First-principles data

## hexagonal close-packed nickel(0001), film thickness 12.3 Å
DFT (PBE) results
E_surf: 1.83 J m⁻²
experiment: Ni (Fm-3m): mean surface energy 1.82 J/m²

## Al2CO (R3m), (11-20) surface, 9.7 Å film
DFT (PBE) results
remark: doubtful: it includes the strain energy of another functional's geometry
E_surf: 1.32 J m⁻²